{"formula": "orthorhombic Ni2RuSi6", "sg": "Immm", "xc": "optB86b-vdW", "E_f [eV/atom]": -0.36}
{"formula": "orthorhombic phosphorus pentasulfide", "sg": "Fdd2", "xc": "SevenNet-l3i5+D3(BJ) (machine-learned potential)", "E_f [eV/atom]": -0.19, "experiment": "P4S10 (P-1): formation enthalpy = -308.9 kJ/mol, or -0.2287 eV/atom (298 K)"}
{"formula": "Hf2Zr3Ti3N8", "sg": "P2/m", "xc": "DFT-PBE", "remark": "doubtful: it includes the strain energy of another functional's geometry", "E_f [eV/atom]": -1.68}
{"formula": "monoclinic Hf2In2O7", "sg": "C2/m", "xc": "DFT-PBE", "E_f [eV/atom]": -2.53}
{"formula": "monoclinic Pb6SSe2Te3", "sg": "C2/m", "xc": "DFT-PBEsol", "E_f [eV/atom]": -0.45}
{"formula": "orthorhombic Au2CaBaSi2", "sg": "Pmm2", "xc": "SCAN", "remark": "doubtful: it includes the strain energy of another functional's geometry", "E_f [eV/atom]": -0.73}
{"formula": "tetragonal Al2TlCP", "sg": "P4mm", "xc": "rSCAN", "remark": "doubtful: it includes the strain energy of another functional's geometry", "E_f [eV/atom]": -0.02}
{"formula": "trigonal Zn3MgS2Se2", "sg": "P3m1", "xc": "PET-OMAD-S (machine-learned potential)", "E_f [eV/atom]": -0.86}